First-principles data

crystal, functional, remark, result
Pm-3m K3OI(110) on Fd-3m La2Zr2O7(110), r²SCAN+rVV10, -, W_sep 0.876 J/m²; closest atomic contact across the interface 2.10 Å; potential step due to the interface dipole -1.46 eV
PbZrO3 (100) [Pbam]/Sc2Te3 (001) [Fddd], r²SCAN+rVV10, -, W_sep 0.569 J/m²; closest atomic contact across the interface 1.89 Å; potential step due to the interface dipole -1.03 eV
NbBO4 (110) [I41/amd]/Pb2O3 (10-1) [P21/c], r²SCAN+rVV10, -, W_sep 1.33 J/m²; closest atomic contact across the interface 1.87 Å; potential step due to the interface dipole 1.31 eV
P4/nmm PbClF(001) on Fd-3m Ge(100), r²SCAN+rVV10, -, W_sep 0.419 J/m²; closest atomic contact across the interface 3.45 Å; potential step due to the interface dipole 0.720 eV
Co2Al9 (001) [P21/c]/Cu (111) [Fm-3m], r²SCAN+rVV10, -, W_sep 3.04 J/m²; closest atomic contact across the interface 2.33 Å; V_CPD -0.794 eV
Fm-3m Li2O(111) on Fm-3m CaF2(111), r²SCAN+rVV10, -, W_sep 0.312 J/m²; closest atomic contact across the interface 2.10 Å; potential step due to the interface dipole 0.0130 eV
"La2TiO5 (100) [Pnma]/SiGe (110) [F-43m], coincidence cell 2", r²SCAN+rVV10, -, W_sep 2.19 J/m²; closest atomic contact across the interface 1.69 Å; potential step due to the interface dipole -2.79 eV
RbSmO2 (0001) [R-3m]/Ag2GeS3 (100) [Cmc21], r²SCAN+rVV10, -, W_sep 0.297 J/m²; closest atomic contact across the interface 3.43 Å; potential step due to the interface dipole -2.69 eV
Pb2O3 (100) [P21/c]/YScO3 (001) [Pnma], r²SCAN+rVV10, -, W_sep 1.11 J/m²; closest atomic contact across the interface 2.21 Å; potential step due to the interface dipole -0.0899 eV
LiTa3O8 (010) [C2/c]/ZnO (10-10) [P63mc], r²SCAN+rVV10, -, W_sep 1.84 J/m²; closest atomic contact across the interface 1.95 Å; potential step due to the interface dipole 0.790 eV
PtIn2 (111) [Fm-3m]/Ni3S2 (21-31) [R32], r²SCAN+rVV10, -, W_sep 1.04 J/m²; closest atomic contact across the interface 2.47 Å; V_CPD -1.11 eV
"Pm-3m NiAl(110) on P63/mmc MgMoN2(0001), fit 2", r²SCAN+rVV10, this method failed a lab check: work of separation, W_sep 1.82 J/m²